defect complex V_O + 2 F near the heterointerface of an amorphous HfO2 film on amorphous SiO2, distance from interface 1 into the amorphous SiO2: 0.8 Å | DFT-r2SCAN (remark: one site in one model; a nearby site is lower; a lower state of another sort isn't counted; not checked against measurements) | binding energy (positive if bound) relative to 2 free F atoms (Fermi level at the VBM of amorphous HfO2): 7.11 eV